Calculated properties

With r2SCAN, we obtain for diffusion of interstitial S in Si2 Ti1 (Cmcm, No. 63) (sulfur kicking out lattice Si, top saddle of the three-dimensional diffusion network, S next to 5 Si and 2 Ti, host Si pushed off their sites) a lower local-mode energy ħω_⊥ of sulfur transverse to the path (frozen host) of 36 meV and a ħω of S (stiffer of two modes perpendicular to the path, fixed host) of 55 meV.